Simulation summary

Crystal & Case & Theory & Remark & ¹⁷O isotropic hyperfine coupling constant [MHz] & Anisotropic ¹⁷O hyperfine coupling constant b (A∥ = a + 2b) [MHz] \\
\hline
MgO & point defect Os$_{\mathrm{Mg}}$, charge +2, spin 1, about D4h symmetry, nucleus: O with 6 Mg at 2.05 to 2.13 Å, 4.68 Å from the atom with the most spin, mean of 16 alike & r2SCAN on HSE06 geometries & in a test radical the isotropic part was over 25% off the all-electron value & -0.28 & -0.21 \\